First-principles data

Calculations on SnGe2SSe5 in Cm, monoclinic ((001) in-plane biaxial strain of +2.4%) with HSE06+D3 yield a calculated smallest direct gap of 1.244 eV, an energy relative to the unstrained cell of 13.30 meV/atom and a mean in-plane stress, positive in tension of 3.424 GPa.